{"formula": "Ba5Bi2O9Cl2", "sg": "R32", "xc": "an optimally tuned hybrid (PBE-based)", "optimally tuned αSR [%]": 19.5, "quadratic spread of the Wannier function used to tune the functional [Å²]": 1.75}